Simulation summary

- amorphous InGaZnO$_{4}$ quenched at 3 K/ps, H atom (neighbours Ga at 1.68 Å (which has 3 O), Zn at 1.76 Å (3 O); nearest O at 2.63 and 2.69 Å) at an O vacancy holding one H (charge +1; as H on metal; the missing O was bonded to 2 In, 1 Ga and 1 Zn; nearest metals Ga at 1.6 Å, Zn at 2.0 Å, In at 2.2 Å, In at 2.6 Å and Zn at 3.3 Å): HSE06 on r2SCAN geometries (remark: such values missed their lab check, which had only other elements; a learned potential made the glass) ²H quadrupole coupling constant C_Q 0.052 MHz, asymmetry η$_{Q}$ of the quadrupole coupling tensor 0.52